O on the N site in Ti4GaN2 (Cmcm, no. 63) (12.5% O doping) was studied in r2SCAN+SOC, where its average DOS within approximately ±0.4 eV of the Fermi level equals 0.469 states/eV per atom.